perovskite SrTiO3 with 1 Sr vacancy and 1 O vacancy in 8 formula units, lowest arrangement found, stress-free, space group Cm, pseudocubic axes a ≤ b ≤ c
functional: PBEsol
remark: not checked against measurements; functionals disagree on whether it's polar; omits the quantum motion that keeps real SrTiO3 non-polar; includes local shifts around the defects
average polar shift of Ti in the a direction: 0.071 Å
average Ti polar off-centering along b: 0.071 Å
c component of the average Ti polar displacement: 0.025 Å

anatase TiO2 with 1 Zn for Ti and 1 O vacancy in 12 formula units, lowest arrangement found, stress-free, space group Cm, the ideal anatase cell's axes a ≤ b
functional: r2SCAN+rVV10
remark: not checked against measurements; an anion lies between two sites, so this means little; includes local shifts around the defects
average polar shift of Ti in the a direction: 0.000 Å
average Ti polar off-centering along b: 0.008 Å
c component of the average Ti polar displacement: 0.015 Å
P_ionic from formal oxidation states: 4.2 μC cm⁻²

Al-doped rutile TiO2 with 2 Al replacing Ti and 1 O vacancy per 16 formula units, lowest-energy configuration found, (101) film coherently strained to MoO2, space group P1, ideal rutile axes
functional: PBEsol
remark: not checked against measurements; the rutile cell can't hold a distortion that may lower it; for one orientation of the dopants; undoped rutile TiO2 comes out much too soft; includes local shifts around the defects
average polar shift of Ti in the a direction: 0.014 Å
average Ti polar off-centering along b: 0.018 Å
c component of the average Ti polar displacement: 0.054 Å

Al-doped rutile TiO2 with 2 Al replacing Ti and 1 O vacancy per 8 formula units, (110) film with in-plane lattice fixed to SnO2, most favorable arrangement found, P1 symmetry, a ≤ b in the ideal rutile frame
functional: PBEsol
remark: not checked against measurements; undoped rutile TiO2 comes out much too soft; includes local shifts around the defects
average polar shift of Ti in the a direction: 0.003 Å
average Ti polar off-centering along b: 0.034 Å
c component of the average Ti polar displacement: 0.093 Å

TiO2 (rutile), (101) film at +0.5% biaxial strain, space group P1, the ideal rutile cell's axes
functional: r2SCAN+rVV10
remark: not checked against measurements; its symmetry isn't settled; undoped rutile TiO2 comes out much too soft
average polar shift of Ti in the a direction: 0.000 Å
average Ti polar off-centering along b: 0.000 Å
c component of the average Ti polar displacement: 0.000 Å
P_ionic from formal oxidation states: 0.0 μC cm⁻²

(La, F) co-doped rutile TiO2 with 2 La replacing Ti and 2 F replacing O in 8 formula units, most stable configuration found, cell and ions fully relaxed, P1 symmetry, ideal rutile axes (a ≤ b)
functional: r2SCAN+rVV10
remark: not checked against measurements; the rutile cell is partly reconstructed; undoped rutile TiO2 comes out much too soft; includes local shifts around the defects
average polar shift of Ti in the a direction: 0.003 Å
average Ti polar off-centering along b: 0.035 Å
c component of the average Ti polar displacement: 0.034 Å
P_ionic from formal oxidation states: 7.0 μC cm⁻²

rutile TiO2 with 2 Al for Ti and 1 O vacancy in 16 formula units, lowest arrangement found, (001) film clamped to the lattice of RuO2, space group Fmm2, the ideal rutile cell's axes a ≤ b
functional: LDA
remark: not checked against measurements; the rutile cell can't hold a distortion that may lower it; functionals disagree on whether it's polar; undoped rutile TiO2 comes out much too soft; includes local shifts around the defects
average polar shift of Ti in the a direction: 0.030 Å
average Ti polar off-centering along b: 0.030 Å
c component of the average Ti polar displacement: 0.000 Å

Ruddlesden-Popper Sr4Ti3O10 with 2 Al for Ti and 1 O vacancy in 2 formula units, lowest arrangement found, stress-free, space group Amm2, the ideal Ruddlesden-Popper cell's axes a ≤ b
functional: PBEsol
remark: not checked against measurements; includes local shifts around the defects
average polar shift of Ti in the a direction: 0.000 Å
average Ti polar off-centering along b: 0.000 Å
c component of the average Ti polar displacement: 0.036 Å
P_ionic from formal oxidation states: 2.6 μC cm⁻²

cerium-alloyed rutile TiO2 containing 4 Ce in place of Ti per 8 formula units, single SQS, zero stress, space group P1, ideal rutile axes with a ≤ b
functional: r2SCAN+rVV10
remark: not checked against measurements; the rutile cell is partly reconstructed; undoped rutile TiO2 comes out much too soft; includes local shifts around the defects
average polar shift of Ti in the a direction: 0.103 Å
average Ti polar off-centering along b: 0.109 Å
c component of the average Ti polar displacement: 0.177 Å

La-doped rutile TiO2 with 2 La replacing Ti and 1 O vacancy per 12 formula units, most stable configuration found, cell and ions fully relaxed, P1 symmetry, ideal rutile axes (a ≤ b)
functional: r2SCAN+rVV10
remark: not checked against measurements; the rutile cell is probably only metastable; the rutile cell is partly reconstructed; the rutile cell can't hold a distortion that may lower it; an anion lies between two sites, so this means little; undoped rutile TiO2 comes out much too soft; includes local shifts around the defects
average polar shift of Ti in the a direction: 0.110 Å
average Ti polar off-centering along b: 0.158 Å
c component of the average Ti polar displacement: 0.071 Å

hafnium-alloyed rutile TiO2 containing 1 Hf in place of Ti per 8 formula units, (110) film coherently strained to MoO2, space group Cm, axes of the ideal rutile cell with a ≤ b
functional: LDA
remark: not checked against measurements; for one orientation of the dopants; undoped rutile TiO2 comes out much too soft; includes local shifts around the defects
average polar shift of Ti in the a direction: 0.030 Å
average Ti polar off-centering along b: 0.030 Å
c component of the average Ti polar displacement: 0.001 Å

anatase TiO2 with 1 Sr for Ti and 2 interstitial H in 16 formula units, lowest arrangement found, stress-free, space group C2, the ideal anatase cell's axes a ≤ b
functional: LDA
remark: not checked against measurements; includes local shifts around the defects
average polar shift of Ti in the a direction: 0.018 Å
average Ti polar off-centering along b: 0.018 Å
c component of the average Ti polar displacement: 0.000 Å
P_ionic from formal oxidation states: 2.1 μC cm⁻²

rutile cell of 8 TiO2 formula units in which 1 Lu and 1 Ta occupy Ti sites, most stable configuration found, cell and ions fully relaxed, Cm symmetry, ideal rutile axes (a ≤ b)
functional: PBEsol
remark: not checked against measurements; its symmetry isn't settled; undoped rutile TiO2 comes out much too soft; includes local shifts around the defects
average polar shift of Ti in the a direction: 0.029 Å
average Ti polar off-centering along b: 0.029 Å
c component of the average Ti polar displacement: 0.001 Å

perovskite SrTiO3 with 1 Al for Ti and 1 interstitial H in 4 formula units, lowest arrangement found, stress-free, space group P1, pseudocubic axes a ≤ b ≤ c
functional: LDA
remark: not checked against measurements; omits the quantum motion that keeps real SrTiO3 non-polar; includes local shifts around the defects
average polar shift of Ti in the a direction: 0.055 Å
average Ti polar off-centering along b: 0.005 Å
c component of the average Ti polar displacement: 0.101 Å

Mg-doped rutile TiO2 with 1 Mg replacing Ti and 1 O vacancy per 8 formula units, lowest-energy configuration sampled, (110) thin film at +2% biaxial epitaxial strain, space group P1, axes referred to ideal rutile with a ≤ b
functional: LDA
remark: not checked against measurements; for one orientation of the dopants; undoped rutile TiO2 comes out much too soft; includes local shifts around the defects
average polar shift of Ti in the a direction: 0.022 Å
average Ti polar off-centering along b: 0.039 Å
c component of the average Ti polar displacement: 0.095 Å

CaTiO3-based perovskite alloy with 1 Al on the Ti sublattice and 1 F on the O sublattice per 8 formula units, minimum-energy configuration among those sampled, fully optimized, P1 symmetry, a ≤ b ≤ c in pseudocubic notation
functional: r2SCAN+rVV10
remark: not checked against measurements; includes local shifts around the defects
average polar shift of Ti in the a direction: 0.005 Å
average Ti polar off-centering along b: 0.001 Å
c component of the average Ti polar displacement: 0.047 Å

perovskite phase of BaTiO3, (110) film, -2% biaxial epitaxial strain, Amm2, apc ≤ bpc
functional: r2SCAN+rVV10
remark: not checked against measurements
average polar shift of Ti in the a direction: 0.114 Å
average Ti polar off-centering along b: 0.113 Å
c component of the average Ti polar displacement: 0.000 Å

perovskite-type BaTiO3 in which tin replaces 3 of the titanium atoms in 8 formula units, single SQS, zero stress, space group Cm, pseudocubic a ≤ b ≤ c
functional: r2SCAN+rVV10
remark: not checked against measurements; includes local shifts around the defects
average polar shift of Ti in the a direction: 0.048 Å
average Ti polar off-centering along b: 0.104 Å
c component of the average Ti polar displacement: 0.104 Å
P_ionic from formal oxidation states: 13.6 μC cm⁻²

perovskite SrTiO3 with 1 La for Sr and 1 Al for Ti in 4 formula units, lowest arrangement found, stress-free, space group P2, pseudocubic axes a ≤ b ≤ c
functional: LDA
remark: not checked against measurements; functionals disagree on whether it's polar; omits the quantum motion that keeps real SrTiO3 non-polar; includes local shifts around the defects
average polar shift of Ti in the a direction: 0.000 Å
average Ti polar off-centering along b: 0.000 Å
c component of the average Ti polar displacement: 0.004 Å
P_ionic from formal oxidation states: 0.6 μC cm⁻²

(Er, F) co-doped anatase TiO2 (1 Er_Ti + 1 F_O in 8 f.u.), most stable of the configurations considered, cell and ions relaxed without stress, Cm (No. 8), a ≤ b along the ideal anatase axes
functional: PBEsol
remark: not checked against measurements; functionals disagree on whether it's polar; includes local shifts around the defects
average polar shift of Ti in the a direction: 0.005 Å
average Ti polar off-centering along b: 0.000 Å
c component of the average Ti polar displacement: 0.050 Å

anatase polymorph of TiO2 doped substitutionally with 1 N (for O) and interstitially with 1 H per 16 formula units, zero-stress geometry in Pm, lowest-energy atomic arrangement found, directions of the perfect anatase cell, taking a ≤ b
functional: r2SCAN+rVV10
remark: not checked against measurements; includes local shifts around the defects
average polar shift of Ti in the a direction: 0.014 Å
average Ti polar off-centering along b: 0.000 Å
c component of the average Ti polar displacement: 0.002 Å
P_ionic from formal oxidation states: 2.5 μC cm⁻²

Ruddlesden-Popper Sr2TiO4 with 2 La_Sr + 2 Na_Sr in a supercell of 4 formula units, lowest arrangement found, stress-free, space group Cmm2, the ideal Ruddlesden-Popper cell's axes a ≤ b
functional: r2SCAN+rVV10
remark: not checked against measurements; includes local shifts around the defects
average polar shift of Ti in the a direction: 0.000 Å
average Ti polar off-centering along b: 0.000 Å
c component of the average Ti polar displacement: 0.092 Å

rutile TiO2 supercell (8 formula units) containing 2 interstitial H plus 1 Sr substituting for Ti, most stable configuration found, cell and ions fully relaxed, Cm symmetry, ideal rutile axes (a ≤ b)
functional: PBEsol
remark: not checked against measurements; the rutile cell is partly reconstructed; functionals disagree on how polar it is; undoped rutile TiO2 comes out much too soft; includes local shifts around the defects
average polar shift of Ti in the a direction: 0.007 Å
average Ti polar off-centering along b: 0.024 Å
c component of the average Ti polar displacement: 0.000 Å
P_ionic from formal oxidation states: 4.5 μC cm⁻²

a (111) superlattice of perovskite SrTiO3 and LaScO3, 2 and 2 cation planes in turn, stress-free, space group P1, pseudocubic axes a ≤ b ≤ c
functional: LDA
remark: not checked against measurements; omits the quantum motion that keeps real SrTiO3 non-polar
average polar shift of Ti in the a direction: 0.031 Å
average Ti polar off-centering along b: 0.050 Å
c component of the average Ti polar displacement: 0.011 Å

rutile TiO2 with 2 Ga for Ti and 1 O vacancy in 8 formula units, lowest arrangement found, (110) film clamped to the lattice of RuO2, space group P1, the ideal rutile cell's axes a ≤ b
functional: PBEsol
remark: not checked against measurements; for one orientation of the dopants; undoped rutile TiO2 comes out much too soft; includes local shifts around the defects
average polar shift of Ti in the a direction: 0.110 Å
average Ti polar off-centering along b: 0.071 Å
c component of the average Ti polar displacement: 0.084 Å

perovskite-type SrTiO3 in which barium replaces 1 of the strontium atoms in 4 formula units, (110) film, +2% epitaxial strain, Pm phase, pseudocubic setting a ≤ b
functional: PBEsol
remark: not checked against measurements; for one orientation of the dopants; omits the quantum motion that keeps real SrTiO3 non-polar; includes local shifts around the defects
average polar shift of Ti in the a direction: 0.081 Å
average Ti polar off-centering along b: 0.081 Å
c component of the average Ti polar displacement: 0.131 Å

rutile TiO2 with 1 Ba for Ti and 2 interstitial H in 16 formula units, lowest arrangement found, stress-free, space group P1, the ideal rutile cell's axes a ≤ b
functional: r2SCAN+rVV10
remark: not checked against measurements; the rutile cell is partly reconstructed; the rutile cell can't hold a distortion that may lower it; undoped rutile TiO2 comes out much too soft; includes local shifts around the defects
average polar shift of Ti in the a direction: 0.074 Å
average Ti polar off-centering along b: 0.053 Å
c component of the average Ti polar displacement: 0.024 Å

anatase-phase TiO2 in which 1 In and 1 V replace Ti atoms in a cell of 8 formula units, lowest arrangement found, stress-free, space group Cmm2, the ideal anatase cell's axes a ≤ b
functional: LDA
remark: not checked against measurements; includes local shifts around the defects
average polar shift of Ti in the a direction: 0.000 Å
average Ti polar off-centering along b: 0.000 Å
c component of the average Ti polar displacement: 0.011 Å

(Bi, F) co-doped anatase TiO2 (1 Bi_Ti + 1 F_O in 8 f.u.), most stable of the configurations considered, cell and ions relaxed without stress, Cm (No. 8), a ≤ b along the ideal anatase axes
functional: LDA
remark: not checked against measurements; functionals give different space groups; includes local shifts around the defects
average polar shift of Ti in the a direction: 0.023 Å
average Ti polar off-centering along b: 0.000 Å
c component of the average Ti polar displacement: 0.067 Å

TiO2 (anatase, 12 f.u.) with 2 of the Ti sites occupied by Nd and 1 of the O sites vacant, lowest-energy configuration found, zero stress, space group P1, axes of the ideal anatase cell with a ≤ b
functional: r2SCAN+rVV10
remark: not checked against measurements; the anatase cell is partly reconstructed; includes local shifts around the defects
average polar shift of Ti in the a direction: 0.035 Å
average Ti polar off-centering along b: 0.029 Å
c component of the average Ti polar displacement: 0.011 Å
P_ionic from formal oxidation states: 12.9 μC cm⁻²

perovskite phase of SrTiO3, (111) film clamped to the lattice of SrRuO3, space group Cc, pseudocubic axes a ≤ b ≤ c
functional: r2SCAN+rVV10
remark: not checked against measurements; functionals disagree on whether it's polar; omits the quantum motion that keeps real SrTiO3 non-polar
average polar shift of Ti in the a direction: 0.040 Å
average Ti polar off-centering along b: 0.039 Å
c component of the average Ti polar displacement: 0.039 Å

perovskite phase of SrTiO3, (110) film at +2% biaxial strain, space group Cc, pseudocubic axes a ≤ b
functional: LDA
remark: not checked against measurements; its symmetry isn't settled; omits the quantum motion that keeps real SrTiO3 non-polar
average polar shift of Ti in the a direction: 0.047 Å
average Ti polar off-centering along b: 0.047 Å
c component of the average Ti polar displacement: 0.082 Å